DFT results

Crystal  Symmetry  Method  Result  expt.
ScZr$_3$  Pmm2, no. 25  DFT-r2SCAN  density of states at the Fermi level 0.71 per eV per atom  -
NbPdGa  I4mm, no. 107  DFT-r2SCAN  magnitude of the Pd quadrupole coupling constant 7.30 MHz; highest zero-field quadrupole resonance frequency of the Pd nuclei 2.19 MHz; electric field gradient V$_{zz}$ at Ga -3.80 ×10²¹ V/m²; EFG asymmetry parameter η at the Ga site 0.00; magnitude of the Ga quadrupole coupling constant 15.7 MHz; highest zero-field quadrupole resonance frequency of the Ga nuclei 7.85 MHz  -
Na$_2$CoV$_2$O$_4$F$_6$·2H$_2$O  P2$_1$/c, no. 14  r²SCAN+U  E$_{hull}$ 0.0 meV per atom; theoretical density 3.17 g/cc  -
YSc2AgN  P4/mmm  DFT-r2SCAN  net magnetic moment μ 0.2 Bohr magnetons per atom  -
MgRuSi$_4$  I4/mcm, no. 140  DFT-r2SCAN  volume per atom 16 Å³/atom  -
La$_2$Au$_3$ZnGa$_4$  P-4m2, no. 115  DFT-r2SCAN  reflectance at a wavelength of 450 nm 49 %; reflectance at a wavelength of 550 nm 55 %; reflectance at a wavelength of 633 nm 55 %; reflectance at a wavelength of 650 nm 54 %  -
Sb$_2$Te$_2$S  R-3m, no. 166  DFT-HSE06  calculated direct gap E$_g$^dir 0.46 eV; calculated fundamental gap including spin–orbit effects 0.15 eV; calculated minimum direct band gap with spin-orbit coupling 0.15 eV  -
Ce2PbCl2  P-3m1  DFT-HSE06  calculated band-gap energy 0.7 eV  -
Rb$_2$HgB$_9$Se$_9$  P-1, no. 2  DFT-r2SCAN  single-crystal elastic constant C11 15.0 GPa; single-crystal elastic constant C12 9.2 GPa; single-crystal elastic constant C13 13.9 GPa; single-crystal elastic constant C22 17.6 GPa; single-crystal elastic constant C23 14.2 GPa; single-crystal elastic constant C33 29.4 GPa  -
iron tetraphosphide (FeP$_4$)  C2/c, no. 15  DFT-HSE06  calculated direct gap E$_g$^dir 1.61 eV; calculated fundamental gap including spin–orbit effects 1.59 eV  FeP4 (monoclinic, P21/c): band gap 0.32 eV (300 K, thermal gap, twice the resistivity activation energy, resistivity vs temperature)
Y$_2$Ti$_2$Si$_2$C  I4/mmm, no. 139  DFT-r2SCAN  Im ε$_{inter}$ at ħω = 3 eV 12; Im ε$_{inter}$ at ħω = 5 eV 8.1  -
Ba$_3$Pt$_4$Ga$_4$  Cmcm, no. 63  DFT-r2SCAN  Ba 5d partial density of states at the Fermi level per eV per Ba atom 0.44; Pt 5d partial density of states at the Fermi level per eV per Pt atom 0.17; Ga 4s partial density of states at the Fermi level per eV per Ga atom 0.049; Ga 4p partial density of states at the Fermi level per eV per Ga atom 0.42  -
triiron silicide (Fe$_3$Si)  P6$_3$/mmc, no. 194  DFT-r2SCAN  absorption cross section per particle volume (C$_{abs}$/V) for a small sphere immersed in water, 400 to 700 nm 15 μm²/μm³; absorption cross section per particle volume (C$_{abs}$/V) for a small sphere immersed in water, 700 to 1350 nm 5.6 μm²/μm³  -
C$_4$N$_4$S$_4$Cl$_2$  Pbca, no. 61  r²SCAN+rVV10  mean Bader basin volume V$_{Bader}$ of C 7.6 Å^3; mean Bader basin volume V$_{Bader}$ of N 14.7 Å^3; mean Bader basin volume V$_{Bader}$ of S 22.9 Å^3; mean Bader basin volume V$_{Bader}$ of Cl 27.6 Å^3  -
Y$_4$Pd$_{15}$Bi  P4/mmm, no. 123  DFT-r2SCAN  absorption cross section per particle volume (C$_{abs}$/V) for a small sphere immersed in water, 400 to 700 nm 10 μm²/μm³; absorption cross section per particle volume (C$_{abs}$/V) for a small sphere immersed in water, 700 to 1350 nm 5.9 μm²/μm³  -
C$_{14}$H$_{17}$NO$_2$  P2$_1$, no. 4  r²SCAN+rVV10  ΔE$_f$ -0.2 eV/atom  -
Mg$_5$ZnGa  P4/mmm, no. 123  DFT-r2SCAN  mean Bader effective charge Q$_B$ of Mg 1.05 e; mean Bader effective charge Q$_B$ of Zn -2.76 e; mean Bader effective charge Q$_B$ of Ga -2.47 e  -
Ta$_6$Mo$_5$Si  Immm, no. 71  DFT-r2SCAN  DOS at the Fermi level (SOC included) 0.50 per eV per atom  -
ordered Ta$_{0.75}$Nb$_{0.25}$Zn$_2$  P3m1, no. 156  DFT-r2SCAN  Im ε$_{inter}$ at ħω = 0.5 eV 79; Im ε$_{inter}$ at ħω = 0.75 eV 44; Im ε$_{inter}$ at ħω = 1 eV 40; Im ε$_{inter}$ at ħω = 1.25 eV 40; Im ε$_{inter}$ at ħω = 1.5 eV 34; Im ε$_{inter}$ at ħω = 2 eV 19  -
RbGaHfBr$_6$  P-31c, no. 163  DFT-HSE06  calculated direct gap E$_g$^dir 3.56 eV; calculated fundamental gap including spin–orbit effects 3.41 eV; calculated minimum direct band gap with spin-orbit coupling 3.46 eV  -
C$_9$H$_{16}$N$_3$O$_5$P  P-1, no. 2  DFT-HSE06  calculated direct gap E$_g$^dir 4.35 eV; calculated fundamental gap including spin–orbit effects 4.33 eV  -
PdAg$_4$Au$_7$  P-1, no. 2  DFT-r2SCAN  ħω_p 6.50 eV; RMS Fermi velocity 10.5 ×10⁵ m/s; bulk resistivity × electron mean free path 12.8 ×10⁻¹⁶ Ω m²; lowest free-carrier plasma energy 5.73 eV; largest principal plasma frequency 7.19 eV; ρλ product along the best axis 10.7 ×10⁻¹⁶ Ω m²  -
D024 ZrPt3  P63/mmc  DFT-r2SCAN  ε′(633 nm) 17; imaginary relative permittivity (2nk) at 633 nm 31  -
Na2Sc2NpSe6  C2/m  r²SCAN+rVV10  effective electron mass in the b direction 1.9 m0; m$_e$* along a 4.1 m0  -
Au$_5$Ge$_2$  C2/c, no. 15  DFT-r2SCAN  density of states at the Fermi level 0.35 per eV per atom  -
CdHg2GeF6  C2/m  r²SCAN+rVV10 shifted to the HSE06 gap  static index of refraction (electronic only) 1.92; electronic part of the relative permittivity (ε$_{el}$) 3.67; n(589 nm) 2.00; Δn (long-wavelength limit) 0.221; birefringence Δn at 589 nm 0.285; V$_d$ 14  -
La4ON3  Cmmm  DFT-r2SCAN  ħω_p 3.90 eV; RMS Fermi velocity 7.20 ×10⁵ m/s; bulk resistivity × electron mean free path 23.4 ×10⁻¹⁶ Ω m²; lowest free-carrier plasma energy 3.85 eV; largest principal plasma frequency 3.93 eV; ρλ product along the best axis 22.8 ×10⁻¹⁶ Ω m²  -
LaPt$_2$In$_7$  I4/mmm, no. 139  DFT-r2SCAN  compression modulus 80 GPa  -
Rb$_2$HgNpCl$_6$  R3, no. 146  r²SCAN+U  volume magnetization μ$_{0M}$ 0.086 T  -
La$_{12}$Zn$_5$In  Immm, no. 71  DFT-r2SCAN  mean Bader basin volume V$_{Bader}$ of La 31.3 Å^3; mean Bader basin volume V$_{Bader}$ of Zn 28.4 Å^3; mean Bader basin volume V$_{Bader}$ of In 45.3 Å^3  -
La2Pt6P3  I41/amd  DFT-r2SCAN  La 5d orbital occupancy per atom 2.1; occupied La 5d band center relative to the Fermi level -3.60 eV; La 4f orbital occupancy per atom 0.2; occupied La 4f band center relative to the Fermi level -2.50 eV; Pt 5d orbital occupancy per atom 8.9; occupied Pt 5d band center relative to the Fermi level -3.72 eV  -
Lu$_3$O$_4$Br  Cmcm, no. 63  r²SCAN with spin–orbit coupling  magnitude of the valence-band spin splitting 0.00 meV; linear-in-k valence-band spin-splitting parameter 0.00 eV Å; conduction-band spin splitting 0.00 meV; k-linear conduction-band spin-splitting coefficient 0.00 eV Å  -